Computed values

r²SCAN run on HfZr4N5 (001) [No. 87] finished: workfunction = 2.15 eV
r²SCAN run on Ca5Al9 [R-3m], (0001) surface finished: workfunction = 2.92 eV
r²SCAN run on Fe2Co (101) [No. 139] finished: workfunction = 3.99 eV
r²SCAN run on Ti2In (0001) [No. 164] finished: workfunction = 3.69 eV
r²SCAN run on Hf2TaGe2 (221) [No. 127] finished: workfunction = 4.06 eV
PBEsol run on Ti2Ni3Zn (10-14) [No. 164], spin polarization neglected finished: workfunction = 4.28 eV
r2SCAN+rVV10 run on Fe3Ir8 (31-2) [No. 12] finished: workfunction = 5.34 eV
r²SCAN run on Pt2Bi3 (10-10) [No. 194] finished: workfunction = 4.15 eV
r²SCAN run on Mn2Ga5 (210) [No. 127] finished: workfunction = 4.40 eV
r²SCAN run on Zr4TiN5 (001) [No. 87] finished: workfunction = 2.22 eV
r²SCAN run on Sc3Sn (20-21) [No. 194] finished: workfunction = 3.52 eV
r²SCAN run on CuPdS2 (104) [No. 131] finished: workfunction = 5.40 eV
r²SCAN run on Ti3Se4 (11-20) [No. 176] finished: workfunction = 4.59 eV
r²SCAN run on Nb3Zn3N (100) [No. 227] finished: workfunction = 3.37 eV
r²SCAN run on Sc5Co (101) [No. 12] finished: workfunction = 3.28 eV
r²SCAN run on CuRh2O4 (101) [No. 141] finished: workfunction = 5.12 eV